First-principles data

At the r2SCAN+rVV10 level, the short-circuited TiN(111)/Pca2_1-Hf<sub>0.5</sub>Zr<sub>0.5</sub>O<sub>2</sub>(001)/TiN(111) heterostructure with each electrode terminated by its N plane (8 cation planes thick, ordered alloy, rock-salt TiN strained to fit the film, abrupt single-domain model, polarization counted from cubic fluorite, with 1/2 H added for each outermost cation at its top interface, polarized away from the top interface, at the interface that the polarization points toward) (remark: not checked against measurements; an electrode reconstructed; the film reconstructed here) shows a 2D density of Zr(film)···N(electrode) close contacts of 7.6 per nm², a smallest interatomic separation between film-side Zr and electrode-side N of 2.26 Å, an average Zr(film)–N(electrode) bond length of 2.53 Å, a 2D density of Zr(film)···Ti(electrode) close contacts of 11.4 per nm², a smallest interatomic separation between film-side Zr and electrode-side Ti of 3.12 Å and an average Zr(film)–Ti(electrode) bond length of 3.47 Å.